Simulation summary

Within HSE06-D3(BJ)//r2SCAN+rVV10 with a CCSD(T) cluster correction, the etch step (*O)2SiF2 + HF(g) → (*O)SiF3 + *OH (HF breaking the Si-O back bond; once the site has reacted with 2 HF) on α-quartz SiO2(0001) with a bare, siloxane-reconstructed surface (simulation cell of 1.44 nm²) (remark: not checked against measurements) is found to have a reactant adsorption energy (negative if bound) of -0.21 eV and a relative energy of the product (separated reactants = 0) of -0.24 eV.
Within r2SCAN+rVV10, the reaction O-H* + BCl3 → O-BCl2* + HCl (first ligand exchange) on hydroxylated wurtzite ZnO(10-10), with 3.0 terminal OH, 3.0 bridging OH and 3.0 H2O per nm² (1.34 nm² cell) (remark: not checked against measurements; other bonds change too) is found to have an adsorption energy before reaction (negative if bound) of -1.92 eV and a reaction energy from separated reactants to separated products of -0.77 eV.